| Crystal | Space group | Theory | Refractive index at long wavelengths | Electronic permittivity | Refractive index at 589 nm | Birefringence at long wavelengths | Birefringence at 589 nm | Abbe number |
|---|---|---|---|---|---|---|---|---|
| Pu3TeCl7 | P3m1, #156 | r²SCAN+rVV10 shifted to the HSE06 gap | 1.88 | 3.54 | 1.97 | 0.148 | 0.209 | 9.5 |